Q: What does LAK give for Ba₂ZrRuO₆ (Fm3̄m, No. 225)?
A: The density of states N(E) averaged over approximately EF ± 0.4 eV is 0.237 states/eV per atom, the spin polarization ratio near the Fermi energy is -99.85 % and the largest local magnetic moment (spin contribution) is 1.489 Bohr magnetons.

Task: estimate the PBE+D3(BJ) result for a Hf-for-Zr substitution (Hf_Zr) in ZrCl₃ (P6₃/mcm, No. 193) (1 out of 6) (remark: doubtful).
Answer: density of states N(E) averaged over approximately EF ± 0.4 eV 0.280 states/eV per atom

Task: estimate the PBE result for an In-for-Si substitution (In_Si) in TaSiC₂ (P6₃mc, No. 186) (1 out of 8).
Answer: density of states N(E) averaged over approximately EF ± 0.4 eV 0.317 states/eV per atom

Q: What does PBEsol give for BaFe₂PAs (I4mm, No. 107)?
A: The density of states N(E) averaged over approximately EF ± 0.4 eV is 0.708 states/eV per atom.

Task: estimate the RPBE result for a Cu-for-Fe substitution (Cu_Fe) in C15 LuFe₂ (Fd3̄m, No. 227) (25% Cu doping).
Answer: density of states N(E) averaged over approximately EF ± 0.4 eV 1.002 states/eV per atom, spin polarization ratio near the Fermi energy -43.62 %, net μ_spin per cell 5.022 Bohr magnetons and largest local magnetic moment (spin contribution) 1.981 Bohr magnetons

Task: estimate the LDA result for WMoTe4 (P21/m).
Answer: density of states N(E) averaged over approximately EF ± 0.4 eV 0.322 states/eV per atom

Task: estimate the PBEsol result for HfPdNi₂Ge₂ (P4mm, No. 99).
Answer: density of states N(E) averaged over approximately EF ± 0.4 eV 0.856 states/eV per atom

Task: estimate the PBE result for a neutral native Ge interstitial (Geᵢ) in ordered Si₀.₅Ge₀.₃₇₅Sn₀.₁₂₅ (P3m1, No. 156) (simulation box of 32 atoms).
Answer: density of states N(E) averaged over approximately EF ± 0.4 eV 0.151 states/eV per atom

Task: estimate the LDA result for TiN (I4/mmm, No. 139).
Answer: density of states N(E) averaged over approximately EF ± 0.4 eV 0.420 states/eV per atom

Task: estimate the SCAN result for TaN (P6₃/mmc, No. 194).
Answer: density of states N(E) averaged over approximately EF ± 0.4 eV 0.140 states/eV per atom

Q: What does LDA give for TiMoTe₄ (Pmn2₁, No. 31)?
A: The density of states N(E) averaged over approximately EF ± 0.4 eV is 0.685 states/eV per atom.

Task: estimate the PBE result for ordered Ba₂RuTa₀.₅Nb₀.₅O₆ (I4/mmm, No. 139).
Answer: density of states N(E) averaged over approximately EF ± 0.4 eV 0.296 states/eV per atom, spin polarization ratio near the Fermi energy -24.29 % and largest local magnetic moment (spin contribution) 0.771 Bohr magnetons

Q: What does PBE give for CdGeBi₂ (P4̄m2, No. 115)?
A: The density of states N(E) averaged over approximately EF ± 0.4 eV is 0.512 states/eV per atom.

Q: What does PBE+D3(BJ) give for a Sb-for-S substitution (Sb_S) (next to 3 W) in WVS₄ (P6̄m2, No. 187) (1 out of 16)?
A: The density of states N(E) averaged over approximately EF ± 0.4 eV is 0.488 states/eV per atom, the spin polarization ratio near the Fermi energy is -13.29 %, the net μ_spin per cell is 2.141 Bohr magnetons and the largest local magnetic moment (spin contribution) is 0.585 Bohr magnetons.

Task: estimate the LDA result for a neutral missing S atom (v_S) (site 1 of 4) in TaMoS₄ (P3̄m1, No. 164) (simulation box of 36 atoms) (remark: doubtful).
Answer: density of states N(E) averaged over approximately EF ± 0.4 eV 0.295 states/eV per atom

Task: estimate the WC result for Hf₂WTi₂C₅ (R3m, No. 160).
Answer: density of states N(E) averaged over approximately EF ± 0.4 eV 0.242 states/eV per atom

Task: estimate the PBE result for a neutral Al-on-Hf antisite in BaHfAl4 (R3m) (under +1% of biaxial strain in the (111) plane, 24-atom cell).
Answer: density of states N(E) averaged over approximately EF ± 0.4 eV 0.550 states/eV per atom

Q: What does RPBE give for PdNiGe₂ (Pmn2₁, No. 31)?
A: The density of states N(E) averaged over approximately EF ± 0.4 eV is 0.332 states/eV per atom.

Q: What does PBE give for an Al-for-Si substitution (Al_Si) (next to 1 Co, 6 Ni and 6 Si) in CoNi₃Si₄ (R3, No. 146) (6.25% Al doping) (remark: doubtful: the average over energy may be far from the value at the Fermi level itself, and can even change the other way)?
A: The density of states N(E) averaged over approximately EF ± 0.4 eV is 0.336 states/eV per atom.

Q: What does WC give for a neutral missing Zn atom (v_Zn) in AuZn (P6₃/mmc, No. 194) (simulation box of 32 atoms) (remark: doubtful: the k-mesh, or the interpolation on it, may be too coarse)?
A: The density of states N(E) averaged over approximately EF ± 0.4 eV is 0.257 states/eV per atom.

Task: estimate the PBE result for Ni₂AuInBi (P3m1, No. 156).
Answer: density of states N(E) averaged over approximately EF ± 0.4 eV 0.450 states/eV per atom

Q: What does PBEsol give for Ga substituting for Sn in SnSiGe2 (Pmn21) (1 in 8)?
A: The density of states N(E) averaged over approximately EF ± 0.4 eV is 0.097 states/eV per atom.

Task: estimate the PBEsol result for HfZrCN (P3m1, No. 156).
Answer: density of states N(E) averaged over approximately EF ± 0.4 eV 0.314 states/eV per atom

Q: What does revPBE give for a Ta-for-Zr substitution (Ta_Zr) (site 1 of 2) in ordered Hf₀.₂₅Zr₀.₅Ti₀.₂₅N (R3m, No. 160) (12.5% Ta doping)?
A: The density of states N(E) averaged over approximately EF ± 0.4 eV is 0.349 states/eV per atom.

Q: What does PBE+D3(BJ) give for an As-for-Te substitution (As_Te) (site 2 of 4) in ordered PtS₀.₂₅Se₀.₇₅Te (P3m1, No. 156) (8.33% As doping)?
A: The density of states N(E) averaged over approximately EF ± 0.4 eV is 0.345 states/eV per atom.

Task: estimate the r2SCAN result for YHf2Zr (Pmm2).
Answer: density of states N(E) averaged over approximately EF ± 0.4 eV 0.883 states/eV per atom

Task: estimate the WC result for a neutral Si vacancy (next to 1 Mo, 5 Si and 4 W) in WMoSi4 (P4/mmm) (24-atom cell).
Answer: density of states N(E) averaged over approximately EF ± 0.4 eV 0.348 states/eV per atom

Q: What does WC give for a neutral Ti-on-Ta antisite in TiTa2N3 (I4/mmm) (30-atom cell)?
A: The density of states N(E) averaged over approximately EF ± 0.4 eV is 0.411 states/eV per atom.

Task: estimate the PBEsol result for a P-for-B substitution (P_B) in YRu₃B₂ (P6/mmm, No. 191) (16.7% P doping).
Answer: density of states N(E) averaged over approximately EF ± 0.4 eV 0.571 states/eV per atom

Q: What does r²SCAN+rVV10 give for As substituting for Te in Sn2S3Te (P3m1) (1 in 4)?
A: The density of states N(E) averaged over approximately EF ± 0.4 eV is 0.200 states/eV per atom.

Task: estimate the rev-vdW-DF2 result for Al substituting for Sn in SnGeSe4 (P-3m1) (1 in 4).
Answer: density of states N(E) averaged over approximately EF ± 0.4 eV 0.456 states/eV per atom

Task: estimate the r2SCAN result for Al substituting for Sn in Th2Sn3Bi3 (R-3m) (1 in 12).
Answer: density of states N(E) averaged over approximately EF ± 0.4 eV 0.547 states/eV per atom